ZnAg3 (space group P63/mmc), neutral Ag-on-Zn antisite, 24-atom cell
functional: DFT-r2SCAN
average outward displacement of the defect's nearest neighbors: 0.026 Å
largest displacement magnitude among host-lattice atoms: 0.030 Å

silica (space group P1), neutral O monovacancy (site 3 of 8), supercell size: 24 atoms
functional: DFT-PBEsol
average outward displacement of the defect's nearest neighbors: -0.237 Å
largest displacement magnitude among host-lattice atoms: 0.372 Å

Ga2AlPAs2 (space group I-4m2), neutral Ga vacancy, under +2% of biaxial strain in the (001) plane (on the ordered crystal's own axes), 30-atom cell
functional: DFT-PBE
average outward displacement of the defect's nearest neighbors: -0.092 Å
largest displacement magnitude among host-lattice atoms: 0.163 Å

Au2In3Sn (space group R3m), neutral Au on the Sn site, supercell size: 24 atoms
functional: DFT-PBEsol
average outward displacement of the defect's nearest neighbors: 0.045 Å
largest displacement magnitude among host-lattice atoms: 0.138 Å

ordered Ta0.5Nb0.5C (space group P-6m2), neutral Nb monovacancy, supercell size: 32 atoms
functional: DFT-r2SCAN
average outward displacement of the defect's nearest neighbors: 0.045 Å
largest displacement magnitude among host-lattice atoms: 0.112 Å

In4GaAlN6 (space group P3m1), neutral Ga on the In site (site 4 of 4), supercell size: 36 atoms
functional: DFT (LDA)
average outward displacement of the defect's nearest neighbors: -0.163 Å
largest displacement magnitude among host-lattice atoms: 0.190 Å

cubic Laves phase NaPt2, neutral Pt monovacancy, supercell size: 24 atoms
functional: DFT-r2SCAN
average outward displacement of the defect's nearest neighbors: 0.054 Å
largest displacement magnitude among host-lattice atoms: 0.096 Å

B5NP4 (space group Cm), neutral B vacancy (site 1 of 5), 30-atom cell
functional: DFT-PBEsol
average outward displacement of the defect's nearest neighbors: -0.083 Å
largest displacement magnitude among host-lattice atoms: 0.144 Å